## tetragonal CsLiSe in P4/nmm
rSCAN results
formation energy from the elements: -1.35 eV atom⁻¹

## trigonal ordered Mg$_{0.5}$Zn$_{0.5}$S$_{0.75}$Te$_{0.25}$ in P3m1, at a pressure of 6 GPa
r2SCAN results
lowest ω$_{opt}$(Γ) (< 0 if imaginary): 29.69 cm^-1